Computed values

V2Al in I4/mmm | r2SCAN | shear modulus: 90.0 GPa | Young's modulus: 218 GPa | Poisson ratio: 0.21 | density: 5.05 g/cm³ | hydrostatic bulk modulus: 126 GPa | universal anisotropy index: 0.85
LaAg2Sn in Fm-3m | r2SCAN | shear modulus: 19.1 GPa | Young's modulus: 52.7 GPa | Poisson ratio: 0.38 | density: 8.41 g/cm³ | hydrostatic bulk modulus: 73.3 GPa | universal anisotropy index: 0.38
orthorhombic intermetallic Fe2Ir in Cmcm, no. 63 | r2SCAN | shear modulus: 104 GPa | Young's modulus: 269 GPa | Poisson ratio: 0.30 | density: 12.9 g/cm³ | hydrostatic bulk modulus: 221 GPa | universal anisotropy index: 0.73
monoclinic iron niobium telluride (FeNbTe3) in P21/m, no. 11 | r²SCAN+rVV10 | shear modulus: 20.8 GPa | Young's modulus: 49.9 GPa | Poisson ratio: 0.20 | density: 6.59 g/cm³ | hydrostatic bulk modulus: 24.9 GPa | universal anisotropy index: 1.3
hexagonal lanthanum iron silicide (LaFe6Si6) in P6/mmm, no. 191 | r2SCAN | shear modulus: 78.0 GPa | Young's modulus: 197 GPa | Poisson ratio: 0.26 | density: 6.05 g/cm³ | hydrostatic bulk modulus: 136 GPa | universal anisotropy index: 0.71
MnCu8 in I4/mmm | r2SCAN | shear modulus: 54.9 GPa | Young's modulus: 147 GPa | Poisson ratio: 0.34 | density: 8.78 g/cm³ | hydrostatic bulk modulus: 151 GPa | universal anisotropy index: 1.9
AcAuSbH in P3m1 | r2SCAN | shear modulus: 39.9 GPa | Young's modulus: 101 GPa | Poisson ratio: 0.26 | density: 10.1 g/cm³ | hydrostatic bulk modulus: 69.3 GPa | universal anisotropy index: 1.5
rhombohedral ZrTaCN in R3m, no. 160 | r2SCAN | shear modulus: 179 GPa | Young's modulus: 444 GPa | Poisson ratio: 0.24 | density: 10.6 g/cm³ | hydrostatic bulk modulus: 288 GPa | universal anisotropy index: 0.19